First-principles data

r²SCAN gives CaCoAuP (No. 129) a Co 3d electron count per atom (filled states) of 8.0, a mean energy of the filled cobalt 3d states measured from the Fermi level of -2.24 eV, an Au 5d electron count per atom (filled states) of 9.8, a mean energy of the filled gold 5d states measured from the Fermi level of -4.65 eV, a P 3p electron count per atom (filled states) of 4.1 and a mean energy of the filled phosphorus 3p states measured from the Fermi level of -4.31 eV.
r²SCAN gives La3RuAl3Ge2 (P-62m) a nearest-neighbour bond length d(Ru–Al) of 2.72 Å, a nearest-neighbour bond length d(Al–Ge) of 2.94 Å and a nearest-neighbour bond length d(La–Ru) of 2.96 Å.
r²SCAN gives YAu6In (No. 25) an atomic volume of 19.1 A^3/atom.
r²SCAN gives La4YIn (No. 11) a La 5d electron count per atom (filled states) of 2.3, a mean energy of the filled lanthanum 5d states measured from the Fermi level of -1.05 eV, a La 4f electron count per atom (filled states) of 0.1, a mean energy of the filled lanthanum 4f states measured from the Fermi level of -0.67 eV, an Y 4d electron count per atom (filled states) of 1.8 and a mean energy of the filled yttrium 4d states measured from the Fermi level of -0.99 eV.
r²SCAN+U gives AuCrF6 (R-3) a hole eff. mass (ab plane) of 5.3 m0 and a m*_h,∥c of 4.6 m0.
r²SCAN predicts that EuBi2O4Cl (No. 123) has a Eu 5d electron count per atom (filled states) of 1.1, a mean energy of the filled europium 5d states measured from the valence band edge of -3.16 eV, a Eu 4f electron count per atom (filled states) of 6.2, a mean energy of the filled europium 4f states measured from the valence band edge of -0.83 eV, a Bi 6s electron count per atom (filled states) of 1.7 and a mean energy of the filled bismuth 6s states measured from the valence band edge of -8.47 eV.
r²SCAN predicts that Ba3Ag4Al7 (No. 12) has a B_0 of 39 GPa.
r²SCAN shifted to the HSE06 gap gives TlC3H2Se (No. 2) a n(0) of 2.46, a high-frequency dielectric constant of 6.07, a 589 nm refractive index of 2.82, an optical anisotropy Δn in the long-wavelength limit of 0.132, a 589 nm birefringence of 0.177 and an E_onset (direct absorption, α = 1/μm) of 2.31 eV.